Calculated properties

Calculations on the band of the bend of OH bonded to Ga and Hf (the lower in wavenumber of 2 such; one mode per cell) at the reacting site after the step O-H* + GaEt3 → O-GaEt2* + C2H6 on hydroxylated monoclinic HfO2(-111), with 2.3 terminal OH and 2.3 bridging OH per nm² (1.3 nm² cell) with rev-vdW-DF2 (remark: such values missed their lab check in r2SCAN+rVV10; the product may have lower forms) yield a harmonic vibrational frequency of 576 cm⁻¹.